compound & theory & remark & result \\
\hline
MoIr3/In2AsP(110) & r2SCAN with HSE06 band edges & this method failed its lab check & electron barrier -0.34 eV; hole barrier 1.09 eV \\
R-3 CaSnO3(01-12) on C2/m Al2O3(100) & r2SCAN+rVV10 with HSE06 band edges & - & valence offset (film less substrate) -0.43 eV; conduction offset (film less substrate) -2.26 eV \\
tetragonal MgGeAs2(110) on top of tetragonal AgAlSe2(110) & r2SCAN+rVV10 & - & work of separation 1.30 J/m²; shortest distance across 2.41 Å; interface dipole -0.23 eV \\
Fm-3m Ir(110) on P213 RuSi(110) & r2SCAN+rVV10 with HSE06 band edges & this method failed a lab check: a barrier's change between two metals on one substrate & electron barrier 0.42 eV; hole barrier 0.27 eV \\